Computed values

According to r2SCAN+rVV10, a C atom (in C12H29N3Ta; bonded to 3 H and C; one of 7 alike) of the adsorbed product of the step O-H* + Ta(NtBu)(NEt2)3 → O-Ta(NtBu)(NEt2)2* + HNEt2 on amorphous HfO2 surface at a coverage of 6.7 OH per nm² (adsorbed at an areal density of 0.84/nm²) (remark: one small patch, and a learned potential made the glass; the product may have lower forms) has a bond length d(C-H) of 1.09 Å, a d_C-C of 1.53 Å and a z − z(top heavy atom of the adsorbate-free surface) of 1.4 Å.